Pd2Bi(110) surface (Cmc2_1), 10.1 Å film by HSE03 -> density of states N(E) averaged over approximately EF ± 0.2 eV 0.455 states/eV per atom
SnHg3S4(100) surface (I-42m), 9.0 Å film by GGA-PBEsol -> WF 4.33 eV